{"formula": "Sc2Mn3Cu9As7", "sg": "P-6", "xc": "PBEsol+DMFT at 600 K with a fixed double counting", "magnetic ions' share of the states at the poorer edge of the gap by DMFT, taken as 0 if there is no gap or a wide band sets it [%]": 0.00, "mean lasting moment of the Mn atoms by DMFT [μB]": 3.75}